DFT results

At the r2SCAN on r2SCAN+rVV10 geometries level, a surface F atom (bonded to Al, and to Mg of the adsorbate; 0.2 Å above the adsorbate-free surface's top heavy atom; one of 2 alike) beside intact adsorbed MgCp2 on F-terminated amorphous Al₂O₃ (7.2 F nm⁻²) (θ = 0.90 nm⁻²) (remark: one small patch, and a learned potential made the glass; the surface is metastable, as it has a lower form; partly dissociated, with a bond stretched by over 18%; a bond of the surface opens) shows a F Bader charge (ground state) of -0.88 e and a Bader charge of F with the core hole (hole charge included) of -0.05 e. According to r2SCAN on r2SCAN+rVV10 geometries, a surface F atom (bonded to Al; 0.1 Å below the adsorbate-free surface's top heavy atom; one of 7 alike) beside intact adsorbed SiH2Cl2 on AlN(0001) with 75% F coverage relative to the top-layer Al sites (θ = 1.00 nm⁻²) (remark: the slab has an unscreened polarization field; at best metastable, as a reacted form is lower; a bond of the surface opens) has a F Bader charge (ground state) of -0.84 e, a Bader charge of F with the core hole (hole charge included) of 0.00 e and a highest minus lowest initial-state F 1s core-level shift (CLS) among like atoms of 0.82 eV. At the r2SCAN on r2SCAN+rVV10 geometries level, an F atom (in CF; bonded to C) of reacted CF3 (split into CF (on W) and 2 × F (on W)) on uncovered (110) face of tungsten (θ = 0.88 nm⁻²) (remark: other products may be lower) shows a F Bader charge (ground state) of -0.66 e, a Bader charge of F with the core hole (hole charge included) of 0.00 e and an adsorbate Bader electron gain in the core-hole state (overstates charge transfer) of 0.79. At the r2SCAN on r2SCAN+rVV10 geometries level, an F atom (bonded to Si of the surface; one of 2 alike) of reacted F2 (split into 2 × F (on Si)) on clean p(2×2)-reconstructed Si₀.₅Ge₀.₅(100) surface with asymmetric dimers (θ = 0.82 nm⁻²) (remark: one random arrangement of the alloy; other products may be lower) shows a F Bader charge (ground state) of -0.86 e, a Bader charge of F with the core hole (hole charge included) of -0.06 e, an adsorbate Bader electron gain in the core-hole state (overstates charge transfer) of 0.19 and a highest minus lowest initial-state F 1s core-level shift (CLS) among like atoms of 0.33 eV. According to r2SCAN on r2SCAN+rVV10 geometries, an F atom (bonded to Ta, and to Hf of the surface; F-Ta 2.05 Å, F-surface Hf 2.15 Å) of intact adsorbed TaF5 on a-HfO₂ (6.7 OH/nm²) (θ = 0.84 nm⁻²) (remark: one small patch, and a learned potential made the glass) has a F Bader charge (ground state) of -0.72 e, a Bader charge of F with the core hole (hole charge included) of 0.00 e and an adsorbate Bader electron gain in the core-hole state (overstates charge transfer) of 0.20. According to r2SCAN on r2SCAN+rVV10 geometries, an F atom (in F3Si; bonded to Si; one of 2 alike) of reacted SiF4 (split into F3Si (on Ga and O) and F (on Ga)) on clean (010) surface of β-Ga₂O₃ (θ = 0.73 nm⁻²) (remark: the surface is metastable, as it has a lower form; other products may be lower) has a F Bader charge (ground state) of -0.82 e, a Bader charge of F with the core hole (hole charge included) of 0.01 e, an adsorbate Bader electron gain in the core-hole state (overstates charge transfer) of 0.15 and a highest minus lowest initial-state F 1s core-level shift (CLS) among like atoms of 0.07 eV. At the r2SCAN on r2SCAN+rVV10 geometries level, an F atom (bonded to Si; the higher in binding energy of 2 such) of intact adsorbed SiF4 on bare β-Si3N4(0001) (coverage 0.67 per nm²) (remark: the surface is metastable, as it has a lower form; partly dissociated, with a bond stretched by over 18%; at best metastable, as a reacted form is lower) shows a F Bader charge (ground state) of -0.82 e, a Bader charge of F with the core hole (hole charge included) of 0.01 e and an adsorbate Bader electron gain in the core-hole state (overstates charge transfer) of 0.18. At the r2SCAN on r2SCAN+rVV10 geometries level, an F atom (in F5W; bonded to W, and to Ir of the surface; one of 2 alike) of the adsorbed product of the step WF6 → WF5* + F* on uncovered (111) face of iridium (θ = 0.98 nm⁻²) (remark: the product may have lower forms) shows a F Bader charge (ground state) of -0.65 e, a Bader charge of F with the core hole (hole charge included) of -0.03 e, an adsorbate Bader electron gain in the core-hole state (overstates charge transfer) of 0.58 and a highest minus lowest initial-state F 1s core-level shift (CLS) among like atoms of 0.07 eV. According to r2SCAN on r2SCAN+rVV10 geometries, an F atom (bonded to B) of intact adsorbed BF3 on TaN(100) (cubic, clean, distorted) (θ = 0.65 nm⁻²) (remark: the thin slab distorts; the surface is metastable, as it has a lower form) has a F Bader charge (ground state) of -0.84 e, a Bader charge of F with the core hole (hole charge included) of -0.04 e and an adsorbate Bader electron gain in the core-hole state (overstates charge transfer) of 0.27. At the r2SCAN on r2SCAN+rVV10 geometries level, an F atom (bonded to C; one of 2 alike) of intact adsorbed CF2 on uncovered (111) face of aluminum (θ = 0.91 nm⁻²) (remark: at best metastable, as a reacted form is lower) shows a F Bader charge (ground state) of -0.68 e, a Bader charge of F with the core hole (hole charge included) of 0.01 e and an adsorbate Bader electron gain in the core-hole state (overstates charge transfer) of 0.61. According to r2SCAN on r2SCAN+rVV10 geometries, an F atom (bonded to Nb; F-Nb 1.84 Å) of intact adsorbed NbF5 on uncovered (111) face of copper (θ = 1.14 nm⁻²) has a F Bader charge (ground state) of -0.58 e. According to r2SCAN on r2SCAN+rVV10 geometries, an F atom (bonded to Ti of the surface; one of 2 alike) of reacted NF3 (split into NO (with O from the slab, with no bond to the surface) and 3 × F (on Ti)) on hydroxylated anatase TiO2(001), with 4.7 terminal OH per nm² (coverage 0.78 per nm²) (remark: the real surface's full reconstruction is left out; other products may be lower) has a F Bader charge (ground state) of -0.65 e, a Bader charge of F with the core hole (hole charge included) of 0.02 e, an adsorbate Bader electron gain in the core-hole state (overstates charge transfer) of 0.34 and a highest minus lowest initial-state F 1s core-level shift (CLS) among like atoms of 0.24 eV. At the r2SCAN meta-GGA level, a F interstitial defect (Fᵢ) in orthorhombic iridium monosilicide (IrSi) [#62] (stablest site, F sits on Si site and the ousted Si moves off-lattice, F surrounded by 1 Si and 1 Ir atoms, host Si shifted off lattice sites) shows a Bader charge on F of -0.88 e and a F Bader volume of 9.1 Å3. At the r2SCAN on r2SCAN+rVV10 geometries level, an F atom (bonded to 3 Ta of the surface) of reacted SiF4 (split into F3Si (on Ta) and F (on Ta)) on uncovered (110) face of tantalum (θ = 0.81 nm⁻²) (remark: other products may be lower) shows a F Bader charge (ground state) of -0.79 e, a Bader charge of F with the core hole (hole charge included) of -0.10 e and an adsorbate Bader electron gain in the core-hole state (overstates charge transfer) of 0.34. At the r2SCAN on r2SCAN+rVV10 geometries level, an F atom (in F3S; bonded to S; F-S 1.59 Å) of reacted SF4 (split into CH3F3S (with CH3 from the slab, with no bond to the surface) and F (on Si)) on α-cristobalite SiO₂ (101) with a trimethylsiloxy grafting density of 2.4 nm⁻² and a surface OH density of 2.4 nm⁻² (θ = 0.61 nm⁻²) (remark: one of several forms of this termination; other products may be lower) shows a F Bader charge (ground state) of -0.67 e, a Bader charge of F with the core hole (hole charge included) of 0.04 e and an adsorbate Bader electron gain in the core-hole state (overstates charge transfer) of 0.26. According to r2SCAN meta-GGA, a single F atom inserted into amorphous W₄N (top of the lowest-barrier long-range migration path in one cell, tungsten neighbors at 2.05, 2.07 and 2.50 Å) (remark: a learned potential made the glass) has a F Bader charge of -0.81 e, an approximate partial atomic volume of fluorine of 14.1 Å3 and a displacement of the most displaced host atom (W) of 0.92 Å.